Computed values

rev-vdW-DF2//r²SCAN+rVV10 predicts that the reaction Bi (second layer) + Ge (top layer) → Bi (top layer) + Ge (second layer) (direct exchange between the top two layers; the two bonded atoms swap places directly, with no adatom or vacancy to help) on clean Ge(001)-(2×1) surface (2.56 nm² cell) (remark: not checked against measurements) has a reaction energy, E(products) − E(reactants) of -0.85 eV.
r²SCAN+rVV10 predicts that the etch step *OH + *OH → *O + H2O(g) (H2O forming from OH and a neighbouring OH; once the site has reacted with 2 HF) on pristine α-Al₂O₃(11̄02) (1.22 nm² cell) (remark: not checked against measurements; other bonds change too; the initial surface may have a lower form) has a reaction energy (to the separated products, at the best site found) of 2.28 eV.
optB88-vdW//rev-vdW-DF2 gives the reaction AlH2(iPr-amd)* → AlH(iPr-amd)* + H* on Al-terminated NiAl(100) (iPr-amd: N,N'-diisopropylacetamidinate) (remark: this method puts whole depositions too far uphill) a reaction energy relative to isolated adsorbed species, without coadsorbate interactions of -0.21 eV.
rev-vdW-DF2//r²SCAN+rVV10 predicts that the ligand transfer F* + CF3COOH → CF3COO* + HF, which hands CF3COO to a top Li atom (originally bonded to 5 F) on LiF(100) (1.18 nm² cell) (remark: not checked against measurements; the ligand ends on another atom) has a ΔE_rxn (separated reactants → separated products) of 0.34 eV.
r²SCAN+rVV10//rev-vdW-DF2 predicts that the reaction AlF* → Al* + F* on Rh(100) (remark: this method puts whole depositions too far uphill) has a reaction energy relative to isolated adsorbed species, without coadsorbate interactions of 1.60 eV.
rev-vdW-DF2//r²SCAN+rVV10 predicts that the reaction SnCl3* → SnCl2* + Cl* (decomposition of an adsorbed fragment; the group's Cl moves to a surface Si atom that is three or more bonds from its site, and its Sn atom bonds to a surface Si atom that is three or more bonds from its site) at neighbouring atoms of two dimers in one row (Si-SnCl3 and Si-Cl) on otherwise clean Si(001)(2×1) (2.36 nm² cell) (remark: not checked against measurements; a state with two lone dangling bonds may have a lower, spin-polarized form; the surface rearranged as it relaxed) has an energy of reaction of -0.05 eV.
r²SCAN+rVV10//rev-vdW-DF2 gives *Si₃H₈ + *Br → *SiH₃SiH₂SiH₂ + *HBr on MoSi₂(101̄1) (hexagonal, Si-terminated) (remark: not checked against measurements; the surface itself rearranges; a bond is so stretched that an adsorbate may be little more than its pieces) a reaction energy relative to isolated adsorbed species, without coadsorbate interactions of 0.36 eV.
r²SCAN+rVV10//rev-vdW-DF2 gives CoI* → Co* + I* on CoSi₂(110) (Co/Si termination) (remark: this method puts whole depositions too far uphill) a reaction energy relative to isolated adsorbed species, without coadsorbate interactions of -0.27 eV.
optB88-vdW//rev-vdW-DF2 predicts that CH₃CH(CH₃)NH₂* → CH₃CH(CH₃)NH* + H* on the Al-terminated Ni₂Al₃(101̄1) surface (remark: not checked against measurements) has a reaction energy relative to isolated adsorbed species, without coadsorbate interactions of -1.02 eV.
r²SCAN+rVV10 predicts that the reaction SH* → S* + H* (decomposition of an adsorbed fragment; the group's H moves to a surface P atom that is three or more bonds from its site, and its S atom bonds to a surface Ga atom that is two bonds from its site) at two bonded surface atoms (Ga-SH and P-H) on (110) face of GaP, otherwise bare (1.25 nm² cell) (remark: not checked against measurements) has an energy of reaction of 0.70 eV and a reaction energy (to the product, at the best site found) of 0.46 eV.
optB88-vdW//rev-vdW-DF2 gives the reaction Ir(cyclo[CCH2CH2CHCHCH2CH2CH])* → Ir* + cyclo[CCH2CH2CHCHCH2CH2CH]* on Ir(211) precovered with 3.7 O per nm² (1.09 nm² cell) (remark: this method puts whole depositions too far uphill) a reaction energy relative to isolated adsorbed species, without coadsorbate interactions of 1.07 eV.
rev-vdW-DF2//r²SCAN+rVV10 predicts that the etch step (*O)SiF3 + HF(g) + NH3(g) → *OH + NH3(g) + SiF4(g) (HF breaking the last Si-O back bond, with NH3 as the proton's relay; once the site has reacted with 2 HF) on α-quartz SiO₂(101̄0) with a vicinal silanol density of 7.6 nm⁻² (1.31 nm² cell) (remark: not checked against measurements) has a ΔE (separated reactants → separated products) of -0.15 eV, a ΔE_rxn (separated reactants → separated products, best site found) of -0.32 eV and an energy of the adsorbed products relative to the separated reactants of -1.18 eV.
optB88-vdW//rev-vdW-DF2 gives the SiH₂Cl₂* → SiH₂Cl* + Cl* reaction on tmm-precovered (2.1 tmm/nm²) RuSi(110) of CsCl type with Ru/Si termination (0.97 nm² cell, tmm: trimethylenemethane) (remark: not checked against measurements; the surface itself rearranges; the layer rearranges into a higher form than its reference, and a lower one may exist; an adsorbed state may be short-lived; it may split as it lands) a reaction energy relative to isolated adsorbed species, without coadsorbate interactions of -0.48 eV.
rev-vdW-DF2 gives AlH₂(CH₃)* splitting into AlH₂* and CH₃* on the (110) facet of D0₂₃-ZrAl₃, Al-terminated (remark: this method puts whole depositions too far uphill) a reaction energy relative to isolated adsorbed species, without coadsorbate interactions of 0.55 eV.
rev-vdW-DF2 on r²SCAN+rVV10 geometries gives the reaction Si-CH3 + H2S → Si-SH + CH4 of one molecule with one Si-CH3 bond in Si₂₂C₂₂O₃₃H₆₆ supercell representing low-k OSG (SiCOH) with one terminal methyl per Si (at one 1.84 Å bond picked as typical, with the attacked Si bonded to O at 1.62, O at 1.63, O at 1.63 and C at 1.84 Å, and the leaving C to 3 H and 1 Si at angles of 111°, 111° and 111° to the bond) (remark: the same calculation in r2SCAN+rVV10 missed its lab check on reaction energies; the glass is a bond-switching model) a reaction energy (relative to the gas-phase molecule and pristine glass, by-product in the gas phase, negative if exothermic) of -0.62 eV.
rev-vdW-DF2 on r²SCAN+rVV10 geometries predicts that the reaction Mg-O + NH3 → Mg-NH2 + H-O of one molecule with one Mg-O bond in amorphous phase of MgSiO₃ (at one 1.97 Å bond picked for a low transition state, with the attacked Mg bonded to 4 O, and the leaving O to 1 Si and 2 Mg at angles of 91° and 141° to the bond) (remark: the same calculation in r2SCAN+rVV10 missed its lab check on reaction energies; a learned potential made the glass; other bonds change too; the search is unsure in glasses with a metal; the attacked bond doesn't fully break) has a reaction energy relative to the gas-phase molecule and the pristine glass (negative = exothermic) of 0.05 eV.